DFT results

PBEsol+D3(BJ) predicts that Sr2La2Ag2Se3S3 (Cm) (remark: doubtful: it includes the strain energy of another functional's geometry) has a ΔE_mix vs. C2/m SrLaAgSe3 and C2/m SrLaAgS3 of 13.62 meV per atom.